First-principles data

Q: What does GGA-PBEsol give for a freestanding sheet of In$_{2}$TaNbP$_{4}$Br$_{4}$ (remark: doubtful: it includes the strain energy of another functional's geometry)?
A: The E$_{mix}$ (reference: InNbP$_{2}$Br$_{2}$ and InTaP$_{2}$Br$_{2}$ sheets of the same type) is -0.649 meV per atom.